Within PBE+D4, S on the Cl site (S_Cl) in rhombohedral LiCl (lithium chloride) in R-3m (under +1% of biaxial strain in the (111) plane, 6.25% S) is found to have a net spin magnetic moment per cell of 1 μB and a largest single-site spin moment (m_max) of 0.853 μB. Zr on the Sc site (Zr_Sc) in tetragonal MgScSe2I in I-4m2 (1 in 5) was studied in PBEsol (remark: doubtful: the moment doesn't fit the electron count, so bands are partly filled on this k-mesh), where its net spin magnetic moment per cell equals 0.773 μB and its largest single-site spin moment (m_max) equals 0.344 μB. Within PBE0, Sb on the Ge site (Sb_Ge) in trigonal MgGe2Br6 in P-3m1 (1 in 8) (remark: doubtful) is found to have a net spin magnetic moment per cell of 0.500 μB and a largest single-site spin moment (m_max) of 0.196 μB. Ge on the Al site (Ge_Al) (site 1 of 3) in rhombohedral Al2O3 (aluminum(III) oxide) in R-3 (6.25% Ge) was studied in PBE+D3, where its net spin magnetic moment per cell equals 1 μB and its largest single-site spin moment (m_max) equals 0.238 μB.